According to HSE06+D3, a sheet of HfSeH<sub>2</sub> (R-3m, #166) (1 ML) has an ionization potential (IP) of 5.98 eV.
At the TASK level, a sheet of TaTe<sub>4</sub>I (P-1, #2) (1 ML) shows an ionization potential (IP) of 5.20 eV.
At the mTASK level, the (100) surface of AgBS2 (P21) (13.0 Å film) shows an ionization potential (IP) of 5.80 eV.
At the hybrid DFT (HSE06) level, a (100) slab of Li<sub>2</sub>PtF<sub>6</sub> (lithium hexafluoroplatinate(IV)) (P4<sub>2</sub>/mnm, #136) (9.3 Å slab) shows an ionization potential (IP) of 8.97 eV.
At the DFT (r2SCAN) level, a (001) film of FeF<sub>2</sub> (iron(II) fluoride) (thickness ≈ 10 Å, Br substituted for the outermost F) shows an ionization potential (IP) of 5.11 eV.
According to DFT-PBEsol, a (110) film of LiCaCoH<sub>6</sub> (thickness ≈ 9 Å, F substituted for the outermost H) has an ionization potential (IP) of 5.11 eV.
According to HSE12s, a sheet of HfPt2S3Se3 (remark: doubtful) has an ionization potential (IP) of 6.20 eV.
According to TASK, a (1 1 0) slab of ULi2Br6 (#12) (11.4 Å thick layer) has an ionization potential (IP) of 5.82 eV.
According to DFT-PBEsol, a (100) slab of IrSbAs (P2<sub>1</sub>/c, #14) (11.6 Å slab) has an ionization potential (IP) of 4.76 eV.
According to DFT (r2SCAN), the (100) surface of AcHO2 (P21/m) (4.3 Å film) has an ionization potential (IP) of 4.73 eV.
According to HSE12, a (110) slab of ordered Mg<sub>0.5</sub>Zn<sub>0.5</sub>SiO<sub>3</sub> (C2/c, #15) (12.9 Å slab) has an ionization potential (IP) of 8.44 eV.
According to hybrid DFT (HSE06), a (010) slab of Ba<sub>2</sub>ZnSn (P2<sub>1</sub>/m, #11) (14.4 Å slab) has an ionization potential (IP) of 2.60 eV.
At the hybrid DFT (HSE06) level, a (010) slab of CuBiO<sub>2</sub> (C2/m, #12) (5.4 Å slab) shows an ionization potential (IP) of 5.18 eV.
According to r²SCAN+D4, the (10-10) surface of Cs3F2Cl (P-3m1) (11.4 Å film) has an ionization potential (IP) of 5.59 eV.
At the DFT (r2SCAN) level, I substituting for Se in a sheet of VSe2 (12.5% I) (remark: doubtful) shows an ionization potential (IP) of 4.89 eV.
According to r²SCAN+rVV10, a (100) slab of Cu<sub>2</sub>AlBS<sub>4</sub> (I-4, #82) (12.7 Å slab) (remark: doubtful: the cells may differ in a second way, such as a distortion that only some of them made, so their differences needn't come from the stated change) has an ionization potential (IP) of 5.98 eV.